First-principles data

Q: What does r²SCAN+rVV10 give for a sheet of WTeSe (remark: doubtful: it includes the strain energy of another functional's geometry)?
A: The formation energy is -0.25 eV/atom.